First-principles data

[HSE06 ΔSCF on r2SCAN+rVV10 geometries] (101) face of alpha-cristobalite SiO2 carrying 4.9 hydroxyls per square nanometre as single silanols, C atom (in C4H10BO2; bonded to 2 H, O and C; one of 2 alike) of the adsorbed product of the step O-H* + B(OEt)3 → O-B(OEt)2* + EtOH, adsorbed at an areal density of 0.61/nm² (remark: its lab check passed, but had no case like this; the product may have lower forms): core-level C 1s binding energy (from the vacuum level of the adsorbate-free surface, calibrated to one measured line) = 291.97 eV